First-principles data

CSi₃O₈ in No. 156 was studied in PBEsol, where its average volume per atom equals 15.2 Å^3/atom.

corundum-type titanium(III) oxide (+1% [112̄0] uniaxial strain, lateral dimensions fixed) was studied in PBE, where its total energy per atom referenced to zero strain equals 0.971 meV/atom and its uniaxial stress (+ tensile, − compressive) equals 3.249 GPa.